CaCdSn2O6 [R3]
functional: PW91
remark: doubtful: it includes the strain energy of another functional's geometry
energy of mixing from CaSnO3 and CdSnO3 in the R-3 structure: -5.978 meV/atom